Formula; Space group; Theory; Result
Mg(H2PO2)2·6H2O; P42/nmc; r²SCAN+rVV10; "hole effective mass m_h* in the (001) plane 6.7 mₑ; hole eff. mass (c direction) 5.3 mₑ"
Na2AgAcCl6; R3; r²SCAN+rVV10; "hole effective mass m_h* in the (001) plane 9.7 mₑ; hole eff. mass (c direction) 4.7 mₑ"
K3RhO4; P-1; r2SCAN meta-GGA; "hole mass 24° off [111] 3.5 mₑ; m_h* (22° from b) 8.3 mₑ; hole mass 18° off [11−1] 27 mₑ"
VSe2F5; P-1; r²SCAN+U+rVV10; "hole mass 5° off the a-axis 0.24 mₑ; effective hole mass at 12 degrees from the direction perpendicular to the a–c plane 5.9 mₑ; hole effective mass at 9 degrees from the direction perpendicular to the ab plane 29 mₑ"
Cs2Nd2PaS6; C2/m; r²SCAN+rVV10; "a-axis hole mass m_h,a 17 mₑ; m_h* (∥ b) 24 mₑ"
NiZrTeO6; P-31c; r²SCAN+U; "hole effective mass m_h* in the (001) plane 7.1 mₑ; hole eff. mass (c direction) 1.6 mₑ"
double perovskite La2NiIrO6; -; r²SCAN+U; "m_h* (∥ b) 2.6 mₑ; hole mass 3° off the a-axis 4.0 mₑ; hole effective mass at 3 degrees from the direction perpendicular to the ab plane 12 mₑ"
Ra3TiS5; I4/mcm; r²SCAN+rVV10; "hole effective mass m_h* in the (001) plane 1.2 mₑ; hole eff. mass (c direction) 0.88 mₑ"
CsVP2O7; P21/c; r²SCAN+U; "m_h* (∥ b) 15 mₑ; m_h at 6° to [001] 21 mₑ"
SrZnGe2O6; C2/c; r2SCAN meta-GGA; "hole mass 18° off the a-axis 2.4 mₑ; m_h* (∥ b) 10 mₑ; hole effective mass at 18 degrees from the direction perpendicular to the ab plane 11 mₑ"
FeSeS; Pmn21; r2SCAN meta-GGA; "hole eff. mass (c direction) 0.58 mₑ; a-axis hole mass m_h,a 1.4 mₑ; m_h* (∥ b) 1.5 mₑ"
Rb2Se3; Cmc21; r²SCAN+rVV10; "hole eff. mass (c direction) 1.6 mₑ; a-axis hole mass m_h,a 2.0 mₑ; m_h* (∥ b) 9.1 mₑ"
LiFeAlH6; P63; r2SCAN meta-GGA; "hole effective mass m_h* in the (001) plane 6.8 mₑ; hole eff. mass (c direction) 8.5 mₑ"
Fe10OF19; Amm2; r²SCAN+U; a-axis hole mass m_h,a 8.3 mₑ
CsNaOsO4; I-4; r2SCAN meta-GGA; hole effective mass m_h* in the (001) plane 22 mₑ
Ca3MgTe4; Cmmm; r²SCAN+rVV10; "a-axis hole mass m_h,a 0.59 mₑ; m_h* (∥ b) 0.66 mₑ; hole eff. mass (c direction) 0.70 mₑ"
NaLuPdO3; C2/m; r2SCAN meta-GGA; "hole eff. mass (c direction) 0.45 mₑ; m_h* (∥ b) 2.7 mₑ"
Na2ZrPoO6; R-3; r2SCAN meta-GGA; "hole effective mass m_h* in the (001) plane 4.7 mₑ; hole eff. mass (c direction) 2.4 mₑ"
cupric chromate (CuCrO4); C2/c; r2SCAN meta-GGA; "hole effective mass at 2 degrees from the direction perpendicular to the ab plane 1.7 mₑ; m_h* (∥ b) 8.4 mₑ; hole mass 2° off the a-axis 14 mₑ"
NaTlSe; Pnma; r²SCAN+rVV10; "m_h* (∥ b) 0.38 mₑ; hole eff. mass (c direction) 0.88 mₑ; a-axis hole mass m_h,a 0.94 mₑ"
MgTi2O4; P1; r²SCAN+U; "hole mass 18° off the a-axis 2.1 mₑ; effective hole mass at 18 degrees from the direction perpendicular to the a–c plane 6.3 mₑ"
FrAs4O6At; P6/mmm; r²SCAN+rVV10; hole effective mass m_h* in the (001) plane 0.60 mₑ
C10H6CdN10O6; C2/c; r²SCAN+rVV10; "hole eff. mass (c direction) 1.9 mₑ; hole effective mass perpendicular to the bc plane 22 mₑ"
RbTl2In3Br6; C2/m; r²SCAN+rVV10; "m_h* (∥ b) 0.41 mₑ; hole eff. mass (c direction) 0.41 mₑ; hole effective mass perpendicular to the bc plane 12 mₑ"
Mn3TiP6Te2O24; R3; r²SCAN+U; "hole effective mass m_h* in the (001) plane 25 mₑ; hole eff. mass (c direction) 6.9 mₑ"
KSrF3; Pnma; r2SCAN meta-GGA; "m_h* (∥ b) 12 mₑ; a-axis hole mass m_h,a 29 mₑ; hole eff. mass (c direction) 37 mₑ"
Fr3(B12H12)I; R-3m; r2SCAN meta-GGA; "hole effective mass m_h* in the (001) plane 1.3 mₑ; hole eff. mass (c direction) 1.6 mₑ"
CsNdMgTe3; Cmcm; r²SCAN+rVV10; "a-axis hole mass m_h,a 0.24 mₑ; m_h* (∥ b) 2.2 mₑ; hole eff. mass (c direction) 3.2 mₑ"
KBiCl4; C2/c; r²SCAN+rVV10; "[10−1] hole mass 2.1 mₑ; hole mass 10° off [101] 6.3 mₑ; m_h* (∥ b) 6.3 mₑ"
Y6IrI10; P-1; r²SCAN+rVV10; "m_h at 2° to [001] 0.75 mₑ; hole mass 24° off [110] 5.8 mₑ; hole mass 12° off [1−10] 6.9 mₑ"
AgAuF7; Pnma; r2SCAN meta-GGA; "a-axis hole mass m_h,a 0.95 mₑ; m_h* (∥ b) 42 mₑ"
BaGaWO5; C2/c; r²SCAN+U; "hole eff. mass (c direction) 1.1 mₑ; m_h* (∥ b) 22 mₑ; hole effective mass perpendicular to the bc plane 24 mₑ"